- trigonal Nb6C5N (P-31m, trigonal): WC (remark: doubtful: it includes the strain energy of another functional's geometry) NbN–NbC mixing energy (P63/mmc endmembers as reference) -10.32 meV per atom